Calculated properties

[HISS] CdYZn4 (space group P6/mmm): lowest Γ-point phonon frequency excluding acoustic modes (imaginary reported as negative) = 75.64 cm⁻¹
[DFT (PBEsol)] hexagonal Ge1 Ti1 Zn1 (space group P-6m2): V/N = 14.9 Å^3/atom
[DFT (PBEsol)] hexagonal Ge1 La1 Pd1 (space group P63/mmc): average DOS within approximately ±0.2 eV of the Fermi level = 1.016 states/eV per atom, Drude plasma energy ħω_p averaged over directions = 4.202 eV, intraband plasma frequency ωp (E ∥ ab) = 4.686 eV, c-axis Drude plasma frequency = 3.011 eV, orientationally averaged ρλ figure of merit = 10.75 10⁻¹⁶ Ω m², basal-plane resistivity scaling figure of merit (ρ0λ) = 10.43 10⁻¹⁶ Ω m²
[HSEsol] orthorhombic B8 Ca1 Nb2 Zr1 (space group Immm): V/N = 9.7 Å^3/atom